Calculated properties

compound; space group; system; theory; remark; result
the reaction NH3* → NH2* + H* on Ir(111) precovered with 7.8 CO per nm²; -; 1.03 nm² cell; harmonic transition-state theory on optB88-vdW//rev-vdW-DF2; "the same calculation in rev-vdW-DF2 missed its lab check on clean surfaces' barriers; the layer rearranges into a higher form than its reference, and a lower one may exist"; "lg(k_fwd/s⁻¹) at 200 °C 0.5; lg(k_fwd/s⁻¹) at 300 °C 2.8; lg(k_fwd/s⁻¹) at 400 °C 4.4; log10 of the reverse rate constant in s⁻¹ at 300 °C, per site at unit coverages 5.6; base-10 logarithm of the reaction probability per incident gas molecule at 300 °C, if not blocked by the layer -6.8"
O vacancy in the interfacial region of orthorhombic HfO2(100) on amorphous SiO2; -; 0.6 Å deep in the a-SiO2 layer measured from interface 1, bonded to 1 Hf and 1 Si; HSE06; "one site in one model; this method missed its lab check"; isotropic HFCC (29Si) of the atom with the largest spin population, charge state +1 -1073.5 MHz
bare Ge(100) p(2×2) surface with tilted dimers; -; "surface Ge atom (bonded to 3 Ge, and to N of the adsorbate; 0.5 Å below the adsorbate-free surface's top heavy atom; one of 3 alike) beside the adsorbed product of the step Sn(NMe2)4 → Sn(NMe2)3* + NMe2*, surface coverage 0.78 nm⁻²"; r²SCAN ΔSCF on r²SCAN+rVV10 geometries; "its lab check passed, but had no case like this; a 3p hole stands in for the 3d one; the product may have lower forms"; "Ge 3d5/2 binding energy (referenced to the vacuum level of the adsorbate-free surface, calibrated to one measured line) 34.16 eV; Ge 3d5/2 core-level shift with respect to the substrate line 0.36 eV; initial-state term of ΔEB(Ge 3d5/2) relative to the substrate line 0.24 eV; final-state component of the Ge 3d5/2 CLS (referenced to the substrate line) 0.12 eV"
amorphous oxide of In and Zn in the atomic ratio 2:1; -; O atom (bonded to 4 In at 2.07 to 2.40 Å), pristine, quenched model 5; r²SCAN; "such values missed their lab check; a learned potential made the glass"; "¹⁷O quadrupole coupling C_Q (eQV_zz/h) -3.60 MHz; ηQ 0.88"
low-cristobalite SiO2(101) (single-silanol coverage: 4.9 nm⁻²); -; band of the C-H stretch of CH bonded to two C and Hf (5 modes per cell) at the reacting site after the step O-Hf(C5H5)(NMe2)(OH)* + H2O → O-Hf(C5H5)(OH)2* + HNMe2 (earlier: HfCp(NMe2)3 binds at O-H and loses NMe2 as HNMe2, then H2O replaces the grafted group's NMe2 with OH, releasing HNMe2), computational cell 1.6 nm² in area; PBEsol; the product may have lower forms; average bond length for the stretching mode 1.092 Å
Pb-substituted In2O3 (Ia-3, 3.12% of In atoms replaced, dopant density 9.5×10²⁰ cm⁻³); -; dopants: neutral and periodic, site neighbors: 6 O, lattice: undoped r2SCAN, site symmetry: 2, SOC: off; TASK on r²SCAN geometries; "not checked against measurements; another form is close in energy, and other methods may prefer it; its carriers are neither clearly free nor bound"; "calculated centre of gravity of the majority-spin impurity band in the band gap above the top of the valence band 2.58 eV; calculated lower edge of the majority-spin in-gap impurity band relative to the VBM 2.12 eV; calculated top of the majority-spin in-gap impurity band relative to the VBM 2.69 eV; filling fraction of the dopant-induced majority-spin band in the gap 94 %; weight of the majority-spin in-gap impurity states on the Pb site 34 %; total projected weight on Pb's neighbors of the in-gap impurity states in the majority spin channel 44 %"
Si0.5Ge0.5(100)-(2×1), with one F on each dimer atom; -; "etch step (*Ge)GeF3 → *GeF + GeF2(g) (GeF2 leaving; once the site has reacted with 2 F2), 1.22 nm² cell"; HSE06-D3(BJ)//r²SCAN+rVV10; "r2SCAN+rVV10 missed its lab check on desorption; one random arrangement of the alloy; other bonds change too"; "E_rxn to the isolated products 1.49 eV; product desorption energy 0.69 eV"
rutile GeO2; -; Cr_Ge defect, charge-state-specific ground-state geometry; DD-r²SCAN; not checked against measurements; "trace of the relaxation volume tensor for q = +1, EF at the VBM -0.1 Å3; V_rel (q = +1, EF = CBM) 8.2 Å3"
c-BN; -; Mn_B defect, charge -1, spin 5/2, about Td symmetry, nucleus: Mn with 4 N at 1.86 Å, part of the defect and with the most spin; HSE06; -; "N↑ − N↓ in the atom's Voronoi cell 4.207 electrons; net s-electron spin within the atom's projector augmented-wave sphere 0.026 electrons; p contribution to the site's PAW-sphere spin magnetisation 0.150 electrons; Nd↑ − Nd↓ in the atom's PAW sphere 3.973 electrons"
zinc-blende ZnS(110) surface at a H2S coverage of one per top Zn, with one third of the H2S present as SH + H; -; reaction S-H* + TiCl4 → S-TiCl3* + HCl (first ligand exchange), slab model with a 1.22 nm² lateral cell; transition-state theory on r²SCAN+rVV10; "this method missed its lab check on barriers; the reference surface relaxed to a lower form"; "log10 of the rate constant in s⁻¹ from the adsorbed state at 300 °C 6.5; log10 of the rate constant in s⁻¹ from the adsorbed state at 400 °C 7.4"
As vacancy near the interface of In0.5Ga0.5As strained in-plane to the InP(001) lattice; -; depth in In0.5Ga0.5As = 0.8 Å relative to interface 1, first-shell neighbours 1×Ga, 3×In; HISS; "one site in one model; not converged with the cell's size; the same calculation in HSE06 missed its lab check"; "disproportionation energy U_eff for 2 D^q → D^(q+1) + D^(q−1), q = -1 0.48 eV; disproportionation energy U_eff for 2 D^q → D^(q+1) + D^(q−1), q = -2 0.09 eV"
monoclinic HfO2; #14; Ca_Hf–Sn_Hf pair, spin-1/2 center with charge -1 and roughly C1 symmetry; HSE06; this charge is never the stable one; "combined contribution of all calcium atoms to the net spin magnetisation 0.01 electrons; combined contribution of all hafnium atoms to the net spin magnetisation -0.02 electrons; combined contribution of all oxygen atoms to the net spin magnetisation 1.02 electrons; combined contribution of all tin atoms to the net spin magnetisation -0.01 electrons"
a-InGaZnO4 at a low density of 4.75 g/cm³; -; "O atom (neighbours Ga at 1.80 Å (which has 4 O), Ga at 1.86 Å (4 O), Ga at 2.27 Å (4 O); 2.59 Å from the defect) at an O vacancy (charge 0; the missing O was bonded to 2 In and 1 Ga; nearest metals Ga at 1.4 Å, In at 2.0 Å, In at 2.0 Å, Ga at 3.1 Å and Zn at 3.1 Å)"; r²SCAN; "not checked against measurements; a learned potential made the glass; with the core hole its sign may differ"; "O 1s binding energy shift without final-state effects, relative to the O average in the defect-free film -0.03 eV; ΔEB(O 1s, initial state) with respect to the same site in the defect-free cell -0.79 eV"
amorphous oxide of In and Ga in the atomic ratio 2:1; -; "In atom (with a share of the trapped electrons; neighbours O at 2.17, 2.17, 2.24, 2.27 and 2.33 Å; H at 2.38 Å; nearest metal In at 3.09 Å; 1.96 Å from the defect) at an O vacancy holding one H (charge -1; as H on metal; the missing O was bonded to 2 In and 2 Ga; nearest metals In at 1.6 Å, In at 2.0 Å, Ga at 2.2 Å, Ga at 3.0 Å and Ga at 3.3 Å)"; r²SCAN; "not checked against measurements; a learned potential made the glass; it may ionize in a larger cell; metals trap two of the electrons, and in HSE06 such forms are almost never as stable as charge +1; includes a lasting rearrangement of the glass; without the cell's charged background, about 0.2 eV higher per unit of positive charge; with the core hole its sign may differ"; "In 1s binding energy shift without final-state effects, relative to the In average in the defect-free film 0.18 eV; ΔEB(In 1s, initial state) with respect to the same site in the defect-free cell 0.58 eV"
wurtzite GaN; P63mc; As on N's site next to Mn on Ga's site, charge +1, spin 3/2, about Cs symmetry, nucleus: Ga with 4 N at 1.94 to 1.98 Å, 3.29 Å from the atom with the most spin, mean of 2 alike; PBEsol on HSE06 geometries; -; "nuclear quadrupole coupling constant (NQCC) of gallium-69 8.64 MHz; N↑ − N↓ in the atom's Voronoi cell 0.013 electrons"
an O vacancy near the interface of SiO2 on the polar faces of 4H-SiC (model 3); -; 2.7 Å into the amorphous SiO2 from interface 1, the Si face, (0001), of 4H-SiC against SiO2, at a site bonded to 2 Si, Fermi level at the VBM of 4H-SiC, against O2 molecules; HISS; "one site in one model; not checked against measurements"; "E_form(q = +2) 3.67 eV; E_form(q = +1) 5.16 eV; E_form(q = 0) 5.62 eV"
gaseous Pt(CO)2(thf); -; name: dicarbonyl(tetrahydrofuran)platinum; G0W0@ωB97X-D3(BJ)//ωB97X-D3(BJ); not checked against measurements; "binding energy of occupied level 1 counted down from the HOMO, degenerate levels counted once 8.5 eV; binding energy of occupied level 2 counted down from the HOMO, degenerate levels counted once 8.8 eV; binding energy of occupied level 3 counted down from the HOMO, degenerate levels counted once 9.0 eV; binding energy of occupied level 4 counted down from the HOMO, degenerate levels counted once 9.9 eV; binding energy of occupied level 5 counted down from the HOMO, degenerate levels counted once 11.1 eV; binding energy of occupied level 6 counted down from the HOMO, degenerate levels counted once 12.5 eV"
adsorbed Cr monomer on the p(2×2) buckled-dimer phase of clean Si(100); -; -; PBEsol; "the same calculation in r2SCAN+rVV10 missed its lab check on metal adatoms; the adatom is metastable, as it's lower once it enters or rearranges the surface"; energy of adsorption from the free atom (negative for stable adsorption) -3.376 eV
amorphous oxide of In and Zn in the atomic ratio 1:1; -; "O atom (bonded to 4 Zn; 1.99 Å from the defect) at interstitial H (charge -1; as a hydroxyl; nearest metals Zn at 2.6 Å, Zn at 2.6 Å, In at 2.7 Å, In at 2.7 Å and Zn at 3.0 Å)"; r²SCAN; "such values missed their lab check; a learned potential made the glass; it may ionize in a larger cell; metals trap two of the electrons, and in HSE06 such forms are almost never as stable as charge +1; includes a lasting rearrangement of the glass"; "¹⁷O quadrupole coupling C_Q (eQV_zz/h) -2.04 MHz; ηQ 0.82"
N_O defect near the interface between amorphous Al2O3 and the amorphous InGa3Zn2O8 beneath it; -; 6.3 Å deep in the a-InGa3Zn2O8 layer measured from interface 1, bonded to 1 Ga, 2 In and 1 Zn; r²SCAN; "one site in one model; includes a wider rearrangement of the stack; not converged with the cell's size; an unsure charge correction; its depth differs with its charge; the same calculation in HSE06 missed its lab check"; disproportionation energy U_eff for 2 D^q → D^(q+1) + D^(q−1), q = +2 -0.93 eV
the aqueous cleavage of the Ge-Ge bond of GeH(GeH3)2-GeH3 (a cluster model of germanium) by HF with H3O⁺; -; 3 further explicit waters, etchant at 1 mol/L, its parts already together, dissociative path; r²SCAN-D4/SMD//B3LYP-D4; this method missed its lab check; "Gibbs energy of the first transition state relative to the separated reactants (Ge-Ge breaks and 2 H transfers, 25 °C) 165.1 kJ/mol; Gibbs free energy of the intermediate (bond cleaved, nothing in its place) relative to the separated reactants at 25 °C 132.0 kJ/mol; Gibbs free energy of the product complex relative to the separated reactants at 25 °C 43.0 kJ/mol"
amorphous oxide of In and Ga in the atomic ratio 3:1; -; "O atom (bonded to 2 In and 1 Ga; 3.16 Å from the defect) at an O vacancy holding two H (charge +2; as one H on metal and a hydroxyl; the missing O was bonded to 2 In and 2 Ga; nearest metals Ga at 1.8 Å, In at 2.4 Å, Ga at 2.4 Å, In at 2.4 Å and Ga at 3.4 Å)"; r²SCAN; "not checked against measurements; a learned potential made the glass; without the cell's charged background, about 0.2 eV higher per unit of positive charge; with the core hole its sign may differ"; "O 1s binding energy shift without final-state effects, relative to the O average in the defect-free film -0.07 eV; ΔEB(O 1s, initial state) with respect to the same site in the defect-free cell 0.07 eV"
SiH3N(CH3)2 adsorbed on Si-terminated NiSi2(111) precovered with 1.7 PF3 per nm²; -; 1.15 nm² cell; optB88-vdW//rev-vdW-DF2; "the same calculation in rev-vdW-DF2 missed its lab check on clean surfaces; an adsorbed state may be short-lived"; "adsorption energy E_ads (negative = bound) -1.47 eV; shift in adsorption energy vs. the clean surface (positive if weaker) -0.51 eV"
clean Ti(0001); -; "C atom (in C5H14NSi; bonded to 3 H and Si; one of 3 alike) of reacted SiMe3(NMe2) (split into C5H14NSi (on Ti) and H (on Ti)), surface coverage 0.84 nm⁻²"; r²SCAN on r²SCAN+rVV10 geometries; other products may be lower; "Bader charge on C in the ground state -0.71 e; highest minus lowest initial-state C 1s core-level shift (CLS) among like atoms 0.16 eV"
Ag(100) slab, initially bare, with F surface coverage of 0.8 atoms per square nanometre; -; periodic surface cell, 1.33 nm² in area; RPBE//r²SCAN+rVV10; r2SCAN+rVV10 missed its lab check on level shifts; "electron work function 4.24 eV; ΔΦ relative to the unmodified surface 0.19 eV"
zinc-blende GaSb; -; W_Ga defect, q = +1, S = 2/2, without phonon–carrier scattering, n_def = 1×10²⁰ cm⁻³; PBEsol (partly with r²SCAN force constants) + T-matrix and Boltzmann transport; "the same calculation in r2SCAN missed its lab check on dopants that give free carriers; the defect's scattering is probably a little low; leaves out scattering by the defect's spin or reorientation; the host's gap nearly or wholly closes in this functional"; "phononic thermal conductivity kph at 200 K 19.7 W/(m·K); phononic thermal conductivity kph at 400 K 11.3 W/(m·K); phononic thermal conductivity kph at 600 K 7.83 W/(m·K)"
niobium-doped 2H-MoTe2 (P63/mmc) at a doping concentration of 1.6×10²¹ cm⁻³ (12.5% of Mo sites); -; layered bulk, neutral dopants in a periodic supercell, undoped r2SCAN+rVV10 lattice parameters, without SOC; LAK on r²SCAN+rVV10 geometries; "not checked against measurements; the band is ill-defined at some k-points; the mass is rough, as the band is strongly mixed"; zone-folding-corrected Fermi velocity ratio vF(doped)/vF(undoped band) 0.92
La-doped antipolar orthorhombic Pbca ZrO2 with 12.5% La on the cation sites and 3.12% charge-compensating O vacancies on the O sites; -; +2% biaxial strain relative to the polar phase's (001) plane, lowest-energy orientation for this phase, one Zr28La4O62 SQS cell; r²SCAN+rVV10; -; "Q_Bader(La), mean 2.16 e; Q_Bader(Zr), mean 2.67 e; Q_Bader(O), mean -1.35 e"
N_O defect near the interface between amorphous Al2O3 and the amorphous InGaZnO4 beneath it; -; 1.8 Å deep in the a-InGaZnO4 layer measured from interface 2, bonded to 2 In and 2 Zn; TASK; "one site in one model; shallow levels aren't counted; includes a wider rearrangement of the stack; a more oxidized form may be more stable"; "equilibrium charge state for EF = E_VBM of a-InGaZnO4 5 e; stable charge q with the Fermi energy at the amorphous InGaZnO4 conduction-band edge -1 e"
amorphous In-Ga-Zn-O (In:Ga:Zn = 5:1:6); -; O atom (bonded to 4 Zn at 1.88 to 2.26 Å), pristine, quenched model 5; r²SCAN; "such values missed their lab check; a learned potential made the glass"; "¹⁷O quadrupole coupling C_Q (eQV_zz/h) 2.41 MHz; ηQ 0.28"
single Rh adatom at a densely packed step edge of Al(100); -; -; transition-state theory on RPBE with r²SCAN+rVV10's prefactor; "the same calculation in r2SCAN+rVV10 missed its lab check on barriers; the adatom is metastable, as it's lower once it enters or rearranges the surface; the prefactor is assumed, and may be tenfold off"; "hop frequency per pathway along the bottom of the step at 25 °C 34 s⁻¹; hop frequency per pathway along the bottom of the step at 100 °C 5000 s⁻¹; hop frequency per pathway along the bottom of the step at 250 °C 1.5e+06 s⁻¹; hop frequency per pathway along the bottom of the step at 400 °C 3.6e+07 s⁻¹"
CO2 adsorbed on Ru/Si-terminated CsCl-type RuSi(110) precovered with 6.2 CO per nm²; -; slab area 0.97 × 10⁻¹⁴ cm² per cell; RPBE//rev-vdW-DF2; the same calculation in rev-vdW-DF2 missed its lab check on clean surfaces; "adsorption energy E_ads (negative = bound) 0.10 eV; shift in adsorption energy vs. the clean surface (positive if weaker) 0.02 eV"